DFT results

With PBEsol on r2SCAN+rVV10 geometries, we obtain for a free-standing (111) slab of polar orthorhombic (Pca21) ZrO2 with 4 cation layers (polar axis along c, clean surfaces) (remark: not checked against measurements) a polymorph energy of the bulk from which the slab was cut, measured from the monoclinic (P21/c) bulk of 52.3 meV per cation and a vacuum level of the positively polarized surface relative to the negatively polarized surface of -0.97 eV.

Calculations on an isolated slab with 8 metal-atom layers built from bulk P42/nmc HfO2 in the (112) orientation (indexed with a = 3.6 Å, b = 3.6 Å, c = 5.2 Å, slab cell relaxed in plane, per-area values normalized to the as-cut area, no adsorbates) with one-shot HSE06 on r2SCAN+rVV10 orbitals and geometries (remark: not checked against measurements) yield a polymorph energy of the bulk from which the slab was cut, measured from the monoclinic (P21/c) bulk of 155.5 meV per cation.

With LDA on r2SCAN+rVV10 geometries, we obtain for an isolated slab with 6 metal-atom layers built from bulk P42/nmc Hf0.5Zr0.5O2 in the (001) orientation (indexing cell 3.6 × 3.6 × 5.2 Å, alternate-plane Hf/Zr order, substitution per face: 2 NH for O per 26 Å²) (remark: not checked against measurements) a polymorph energy of the bulk from which the slab was cut, measured from the monoclinic (P21/c) bulk of 84.5 meV per cation.